orthorhombic ScPdAg (No. 63) was studied in r2SCAN, where its unscreened Drude plasma energy equals 3.77 eV, its minimum principal-axis bare plasma energy ħω_p,min equals 3.32 eV, its lowest plasmon energy equals 10.75 eV, its solar-weighted absorptance of an optically thick sample equals 46 %, its visible light transmission (VLT) through a 10 nm film equals 30 % and its width of the hyperbolic region equals 0.00 eV.

Within r2SCAN, RhZn2In (I4/mmm) is found to have an unscreened Drude plasma energy of 5.36 eV, a minimum principal-axis bare plasma energy ħω_p,min of 4.07 eV, a lowest plasmon energy of 14.03 eV, a solar-weighted absorptance of an optically thick sample of 45 %, a visible light transmission (VLT) through a 10 nm film of 24 % and a width of the hyperbolic region of 0.00 eV.

orthorhombic Zr4GaN2 (No. 63) was studied in r2SCAN, where its unscreened Drude plasma energy equals 3.27 eV, its minimum principal-axis bare plasma energy ħω_p,min equals 2.34 eV, its lowest plasmon energy equals 15.90 eV, its solar-weighted absorptance of an optically thick sample equals 46 %, its visible light transmission (VLT) through a 10 nm film equals 28 % and its width of the hyperbolic region equals 0.00 eV.

RhO2 (Pa-3) was studied in r2SCAN, where its unscreened Drude plasma energy equals 2.42 eV, its lowest plasmon energy equals 10.31 eV, its solar-weighted absorptance of an optically thick sample equals 62 %, its visible light transmission (VLT) through a 10 nm film equals 55 % and its ⟨ε2^inter⟩ (800–2500 nm) equals 16.

monoclinic CoPt3Bi8 (No. 10) was studied in r2SCAN+rVV10, where its unscreened Drude plasma energy equals 3.91 eV, its minimum principal-axis bare plasma energy ħω_p,min equals 3.33 eV, its lowest plasmon energy equals 15.85 eV, its solar-weighted absorptance of an optically thick sample equals 38 %, its visible light transmission (VLT) through a 10 nm film equals 14 % and its width of the hyperbolic region equals 0.00 eV.

Within r2SCAN, hexagonal LaPtSnH2 (No. 194) is found to have an unscreened Drude plasma energy of 4.22 eV, a minimum principal-axis bare plasma energy ħω_p,min of 3.45 eV, a lowest plasmon energy of 13.74 eV, a solar-weighted absorptance of an optically thick sample of 51 %, a visible light transmission (VLT) through a 10 nm film of 36 % and a width of the hyperbolic region of 0.00 eV.

Within r2SCAN, cubic GdPt2 (No. 227) is found to have an unscreened Drude plasma energy of 3.66 eV, a lowest plasmon energy of 12.63 eV, a solar-weighted absorptance of an optically thick sample of 40 %, a visible light transmission (VLT) through a 10 nm film of 16 % and a ⟨ε2^inter⟩ (800–2500 nm) of 39.

Within r2SCAN, orthorhombic W3B2 (No. 71) is found to have an unscreened Drude plasma energy of 4.85 eV, a minimum principal-axis bare plasma energy ħω_p,min of 4.33 eV, a solar-weighted absorptance of an optically thick sample of 39 %, a visible light transmission (VLT) through a 10 nm film of 18 %, a width of the hyperbolic region of 0.00 eV and a ⟨ε2^inter⟩ (800–2500 nm) of 44.

Ni4Zn3 (R-3) was studied in r2SCAN, where its unscreened Drude plasma energy equals 3.92 eV, its minimum principal-axis bare plasma energy ħω_p,min equals 3.43 eV, its lowest plasmon energy equals 14.10 eV, its plasmonic quality factor −ε1/ε2 at 633 nm equals 0.48, its solar-weighted absorptance of an optically thick sample equals 38 % and its visible light transmission (VLT) through a 10 nm film equals 31 %.

tetragonal SrY3Zn4 (No. 123) was studied in r2SCAN, where its unscreened Drude plasma energy equals 3.98 eV, its minimum principal-axis bare plasma energy ħω_p,min equals 3.45 eV, its lowest plasmon energy equals 12.26 eV, its solar-weighted absorptance of an optically thick sample equals 45 %, its visible light transmission (VLT) through a 10 nm film equals 28 % and its width of the hyperbolic region equals 0.00 eV.

orthorhombic HfNbB2 (No. 38) was studied in r2SCAN, where its unscreened Drude plasma energy equals 4.86 eV, its minimum principal-axis bare plasma energy ħω_p,min equals 3.44 eV, its lowest plasmon energy equals 21.42 eV, its solar-weighted absorptance of an optically thick sample equals 48 %, its visible light transmission (VLT) through a 10 nm film equals 26 % and its width of the hyperbolic region equals 0.15 eV.

CaHfZn (P4/nmm) was studied in r2SCAN, where its unscreened Drude plasma energy equals 3.63 eV, its minimum principal-axis bare plasma energy ħω_p,min equals 1.65 eV, its lowest plasmon energy equals 12.82 eV, its plasmonic quality factor −ε1/ε2 at 633 nm equals 0.42, its solar-weighted absorptance of an optically thick sample equals 44 % and its visible light transmission (VLT) through a 10 nm film equals 35 %.

Within r2SCAN, tetragonal Zr2TaC3 (No. 139) is found to have an unscreened Drude plasma energy of 5.46 eV, a minimum principal-axis bare plasma energy ħω_p,min of 5.39 eV, a lowest plasmon energy of 16.95 eV, a solar-weighted absorptance of an optically thick sample of 52 %, a visible light transmission (VLT) through a 10 nm film of 39 % and a width of the hyperbolic region of 0.00 eV.

Within r2SCAN, trigonal SrPd2InGa2 (No. 164) is found to have an unscreened Drude plasma energy of 5.54 eV, a minimum principal-axis bare plasma energy ħω_p,min of 1.96 eV, a lowest plasmon energy of 12.45 eV, a plasmonic quality factor −ε1/ε2 at 633 nm of 0.42, a solar-weighted absorptance of an optically thick sample of 35 % and a visible light transmission (VLT) through a 10 nm film of 36 %.

monoclinic Cu2AgAu2Al2 (No. 12) was studied in r2SCAN, where its unscreened Drude plasma energy equals 6.41 eV, its minimum principal-axis bare plasma energy ħω_p,min equals 6.25 eV, its lowest plasmon energy equals 12.01 eV, its plasmonic quality factor −ε1/ε2 at 633 nm equals 0.88, its solar-weighted absorptance of an optically thick sample equals 28 % and its visible light transmission (VLT) through a 10 nm film equals 27 %.

tetragonal Yb5Ag3 (No. 140) was studied in r2SCAN, where its unscreened Drude plasma energy equals 2.29 eV, its minimum principal-axis bare plasma energy ħω_p,min equals 2.09 eV, its lowest plasmon energy equals 4.66 eV, its transparency window width above the plasmon energy equals 0.00 eV, its plasmonic quality factor −ε1/ε2 at 633 nm equals 0.75 and its solar-weighted absorptance of an optically thick sample equals 31 %.

orthorhombic ScZr2Cu4Si4 (No. 71) was studied in r2SCAN, where its unscreened Drude plasma energy equals 3.25 eV, its minimum principal-axis bare plasma energy ħω_p,min equals 2.53 eV, its lowest plasmon energy equals 16.98 eV, its solar-weighted absorptance of an optically thick sample equals 48 %, its visible light transmission (VLT) through a 10 nm film equals 21 % and its width of the hyperbolic region equals 0.00 eV.

Within r2SCAN+rVV10, hexagonal Ca2SnBi2 (No. 194) is found to have an unscreened Drude plasma energy of 2.86 eV, a minimum principal-axis bare plasma energy ħω_p,min of 2.49 eV, a lowest plasmon energy of 11.92 eV, a plasmonic quality factor −ε1/ε2 at 633 nm of 0.23, a solar-weighted absorptance of an optically thick sample of 46 % and a visible light transmission (VLT) through a 10 nm film of 33 %.

monoclinic Sc6SnSe5 (No. 12) was studied in r2SCAN, where its unscreened Drude plasma energy equals 4.05 eV, its minimum principal-axis bare plasma energy ħω_p,min equals 3.91 eV, its lowest plasmon energy equals 17.73 eV, its solar-weighted absorptance of an optically thick sample equals 52 %, its visible light transmission (VLT) through a 10 nm film equals 41 % and its width of the hyperbolic region equals 0.00 eV.

Within r2SCAN, monoclinic Mg2Pd4Cu3 (No. 12) is found to have an unscreened Drude plasma energy of 5.82 eV, a minimum principal-axis bare plasma energy ħω_p,min of 5.21 eV, a plasmonic quality factor −ε1/ε2 at 633 nm of 0.55, a solar-weighted absorptance of an optically thick sample of 32 %, a visible light transmission (VLT) through a 10 nm film of 31 % and a width of the hyperbolic region of 0.00 eV.

monoclinic Ti2IrSe6 (No. 12) was studied in r2SCAN+rVV10, where its unscreened Drude plasma energy equals 2.15 eV, its minimum principal-axis bare plasma energy ħω_p,min equals 0.57 eV, its lowest plasmon energy equals 7.89 eV, its solar-weighted absorptance of an optically thick sample equals 61 %, its visible light transmission (VLT) through a 10 nm film equals 37 % and its width of the hyperbolic region equals 0.36 eV.

YTiCo (P4/nmm) was studied in r2SCAN, where its unscreened Drude plasma energy equals 3.52 eV, its minimum principal-axis bare plasma energy ħω_p,min equals 3.26 eV, its lowest plasmon energy equals 14.15 eV, its plasmonic quality factor −ε1/ε2 at 633 nm equals 0.01, its solar-weighted absorptance of an optically thick sample equals 46 % and its visible light transmission (VLT) through a 10 nm film equals 29 %.

Within r2SCAN, cubic HfTiMoPt (No. 216) is found to have an unscreened Drude plasma energy of 3.06 eV, a lowest plasmon energy of 14.60 eV, a solar-weighted absorptance of an optically thick sample of 40 %, a visible light transmission (VLT) through a 10 nm film of 17 % and a ⟨ε2^inter⟩ (800–2500 nm) of 46.

Within r2SCAN, TiV2Fe3 (P4/mmm) is found to have an unscreened Drude plasma energy of 4.87 eV, a minimum principal-axis bare plasma energy ħω_p,min of 4.71 eV, a lowest plasmon energy of 15.78 eV, a solar-weighted absorptance of an optically thick sample of 42 %, a visible light transmission (VLT) through a 10 nm film of 25 % and a width of the hyperbolic region of 0.00 eV.